Simulation summary

RPBE predicts that cobalt at the Σ5 (210)[001] symmetric tilt grain boundary in fcc copper (one solute atom per 0.86 nm²) (remark: the same calculation in r2SCAN missed its lab check) has a segregation energy at the most stable site, relative to a substitutional site in bulk Cu (negative = favorable segregation) of 0.07 eV.